DFT results

Formula	Space group	Case	Functional	Remark	Result	experiment
orthorhombic NbWS₃Te	Pmm2	-	vdW-DF-cx	-	volume per atom 20 Å³/atom	-
MgZnSiO4	Imma	B substituting for Si, 1 in 8	r2SCAN+rVV10	-	total magnetization of the cell 1 μB; largest single-site spin moment (m_max) 0.101 μB	-
Si2CGe	P-4m2	(100) surface, 12.2 Å film	PBEsol	-	density of states within about 0.2 eV of the Fermi energy 0.132 states/eV per atom	-
3R-niobium disulphide	-	-	optB88-vdW	-	density of states within about 0.2 eV of the Fermi energy 0.916 states/eV per atom; mean Fermi speed 2.251 10⁵ m/s	-
hexagonal CaCuP(112̄0) surface	P6₃/mmc	film thickness 8.1 Å	PBEsol	doubtful: it includes the strain energy of another functional's geometry	surface energy 1.2 J m⁻²	-
alpha-stannous oxide	-	nanosheet, 3L	PBE+D3	-	IP 4.3 eV	SnO (P4/nmm): ionisation energy = 4.65 eV (film, p-type, measured in air, photoelectron spectroscopy in air)
rhombohedral ScAl₃O₆	R3	-	PBEsol	-	a-axis length 4.930 angstrom; c lattice constant 13.26 angstrom	-
rhombohedral PtTe	R3̄m	neutral Te monovacancy, 28-atom supercell at -1% (0001) epitaxial strain	PBE	-	mean outward relaxation of the nearest neighbours around the defect -0.048 angstrom; largest atomic shift in the host crystal 0.152 angstrom	-
orthorhombic As₄S₄TeSe	Imm2	-	PBEsol+D3	doubtful: it relaxed to a cell whose proportions differ from the given one's by over 8%	m_e* 0.50 m₀	-
rhombohedral InScGaAlO₆	R3	-	LDA	-	crystallographic density D_x 5.708 g cm⁻³; mean NN distance 1.932 angstrom; a-axis length 5.073 angstrom; c lattice constant 13.80 angstrom; average bond length from Ga to its 6 closest atoms 1.991 angstrom; average bond length from Sc to its 6 closest atoms 2.096 angstrom	-
rhombohedral Ga₃AlAs₄	R3m	-	PBEsol	-	volume per atom 23 Å³/atom	-
niobium monocarbide	-	(001) thin film, film thickness ~11 Å	PBEsol	-	electron work function 3.8 eV	-
L12 PtAu₃	Pm3̄m	-	PBEsol	-	S-wave velocity of the polycrystalline material 1.157 km/s; Debye temperature from elastic constants 154.1 K	-
rhombohedral BiSbSe₃	R3m	nanosheet, 3L	LDA	doubtful	electron affinity (EA) 5.4 eV	-
orthorhombic Ru₂CoNi₃Al₆(0 1 0) surface	Cmmm	film thickness 12.5 Å	PBE	-	electron work function 4.9 eV	-
orthorhombic TiSi₂O₆	C222	-	PBE	-	a-axis length 5.179 angstrom; b-axis length 9.487 angstrom; c lattice constant 5.855 angstrom; crystallographic density D_x 2.309 g cm⁻³; mean NN distance 1.650 angstrom; average bond length from Si to its 4 closest atoms 1.630 angstrom	-
orthorhombic BaBiO₂Cl	Cmcm	-	MACE-MPA-0 (machine-learned potential)	-	volume per atom 24 Å³/atom	-
HfTi2VO8	Cm	-	TPSS	-	largest single-site spin moment (m_max) 0.948 μB	-
hexagonal elemental mercury(112̄0) surface	P6₃/mmc	film thickness 11.4 Å	PBEsol	-	electron work function 4.6 eV	Hg (solid, R-3m): work function = 4.43 eV (polycrystal, 173 K)
R-niobium(V) oxide(1 0 0) surface	C2/m	film thickness 6.4 Å	PBEsol	-	surface energy 0.7 J m⁻²	-
SnGe2Si3N8	Pm	neutral Sn interstitial, 42-atom cell, from the pure elements	PBE	-	ΔE_f 3.8 eV	-
rutile stannic oxide(0 0 1) surface	-	film thickness 9.6 Å	SCAN	-	IP 7.0 eV	SnO2 (P42/mnm): ionisation energy = 7.9 eV
Ge3C	P3m1	(11-20) surface, 3.6 Å film	PBEsol	-	IP 4.6 eV	-
Bi₂Sb₂SeTe₅	-	nanosheet	RPBE	doubtful	electron affinity (EA) 4.1 eV	-